MgSn4GeO6, sheet by MACE-MPA-0 (machine-learned potential) (remark: doubtful: the cell and its end members may not have kept one structure) -> energy of mixing from MgSn5O6 and MgGe5O6 as such sheets -0.802 meV/atom
MgSn$_{2}$Ge$_{3}$O$_{6}$, sheet by DFT-PBEsol (remark: doubtful: the cell and its end members may not have kept one structure) -> energy of mixing from MgSn5O6 and MgGe5O6 as such sheets 2.728 meV/atom